Calculated properties

Q: What does DFT-HSE06 give for interstitial H (Hᵢ) in Bi₃LuO₆ [R-3, #148]?
A: The ε(1-/1+) − E_v is 2.65 eV and the E_c − ε(1-/1+) is 0.81 eV.

Q: What does r2SCAN with HSE06 band edges give for a vacancy on the N sublattice (V_N) in LiSi₂N₃ [Cmc2₁, #36] (on the 4a site, fractional coordinates 0, 0.23, 0.57) (remark: further charges may be stable)?
A: The ε(1+/3+) − E_v is 0.30 eV, the E_c − ε(1+/3+) is 6.21 eV, the ε(0/1+) − E_v is 3.92 eV, the E_c − ε(0/1+) is 2.59 eV, the ε(1-/0) − E_v is 4.49 eV and the E_c − ε(1-/0) is 2.02 eV.